DFT results

1. perovskite SrTiO$_{3}$:Zn,Nb (1 Zn_Ti + 2 Nb_Ti per 4 f.u.), relaxed to zero stress, lowest-energy configuration sampled, SG P1: PBEsol (remark: not checked against measurements) calculated E$_{g}$ 1.6 eV
2. MoBr$_{4}$ + AlH$_{3}$ → MoHBr$_{3}$ + AlH$_{2}$Br (gas-phase ligand exchange): CCSD(T)//ωB97X-D3(BJ) (remark: not checked against measurements) ΔH$_{rxn}$ at 298 K -45.5 kJ/mol
3. silicon, Tc$_\text{Si}$, charge 0, spin 1/2, about D2d symmetry, nucleus: Si with 4 Si at 2.36 Å, 5.93 Å from the atom with the most spin, mean of 4 alike: PBEsol on HSE06 geometries (remark: another electronic state than HSE06's; not a gapped ground state in this method; the isotropic part lacks core polarization) isotropic HFCC of ²⁹Si 0.02 MHz, ²⁹Si dipolar hyperfine coupling T (A∥ = a$_{iso}$ + 2T) 0.25 MHz
4. gas-phase dissociative ionization e⁻ + Au(PMe3) → Au⁺ + PMe3 + 2 e⁻: CCSD(T)//ωB97X-D3(BJ) (remark: not checked against measurements) E$_{th}$ (thermochemical, 0 K) 10.55 eV
5. β-Si3N4(0001) with 6.0 NH2 and 6.0 NH per nm², reaction N-BCl2* + NH3 + NH3 → N-BCl(NH2)* + NH3·HCl (co-reactant's ligand exchange; following N-H* + BCl3 → N-BCl2* + HCl; the grafted B is bonded to one NH of the surface), 1.50 nm² cell: ωB97M-V//r2SCAN+rVV10 with a CCSD(T) cluster correction (remark: not checked against measurements) co-adsorption energy of both molecules before reaction, negative if bound -1.31 eV, reaction energy from separated reactants to adsorbed products, before desorption -1.30 eV
6. the reaction NH2* + O* → NH* + OH* on Ir(111): RPBE//rev-vdW-DF2 activation barrier with respect to the separately adsorbed reactants 1.09 eV
7. MoCp adsorbed on Mo(110) precovered with 10.7 O per nm², 1.12 nm² cell: RPBE//rev-vdW-DF2 (remark: the same calculation in rev-vdW-DF2 missed its lab check on clean surfaces; the layer has a lower arrangement that the search missed; it binds differently on the clean surface) coverage-induced change in adsorption energy from the clean surface (positive if weaker) -0.16 eV
8. dissociation of BH$_{2}$(NH$_{2}$)⁺ into BH$_{2}$⁺ and NH$_{2}$ in the gas phase: ωB97M-V//ωB97X-D3(BJ) (remark: not checked against measurements) 0 K dissociation energy 3.84 eV
9. Al(CH$_{3}$)$_{3}$* + WF$_{6}$* → Al(CH$_{3}$)$_{3}$F* + WF$_{5}$* on W(110): harmonic transition-state theory on rev-vdW-DF2 (remark: this method missed its lab check on barriers; an adsorbed state has a lower form, perhaps behind a barrier; no saddle, as the path falls straight to the products; further bonds break past the saddle) log10 of the forward rate constant in site⁻¹ s⁻¹ at 200 °C and unit coverages 13.0, log10 of the forward rate constant in site⁻¹ s⁻¹ at 300 °C and unit coverages 13.1, log10 of the forward rate constant in site⁻¹ s⁻¹ at 400 °C and unit coverages 13.1
10. Zn$_{2}$SrGe$_{2}$ in I4/mmm, r2SCAN-optimized geometry: HSE06 ρ₀λ product along a (constant mean free path approximation) 29.6 ×10⁻¹⁶ Ω m², resistivity–mean free path product for transport along c, constant-λ approximation 42.0 ×10⁻¹⁶ Ω m², ρλ product (constant mean free path, from the direction-averaged conductivity) 32.8 ×10⁻¹⁶ Ω m²
11. Pca2₁ ZrO$_{2}$ with 3.12% Ba on cation sites, compensated by vacancies on 1.56% of O sites, (001) film, biaxial strain ε = -2%, one Zr$_{31}$BaO$_{63}$ quasirandom cell, lowest-lying unconstrained +P to −P path found, 32 f.u.: HSE06 on r2SCAN+rVV10 geometries (remark: not checked against measurements; the path passes a structure below both polar states) energy barrier to polarisation reversal, ΔE$_{b}$ 29.1 meV per formula unit
12. one Cl2 molecule on free-standing monolayer h-BN with a ten-atom hole (two fused rings) whose 8 rim atoms each carry one H, the relaxed defect's two sides differ, and one is called the upper, in its well within the opening: r2SCAN+rVV10 (remark: the molecule can also react with the sheet) height of its centre of mass above the sheet's mid-plane -0.21 Å, lateral distance of the center of mass from the defect center 0.19 Å, acute angle between the molecule's axis and the sheet's normal 23 degrees, net molecular charge (Bader) 0.00 e, shortest contact distance d$_{min}$ from Cl in the molecule to H in the sheet 2.55 Å, Cl-Cl bond length in the molecule 1.976 Å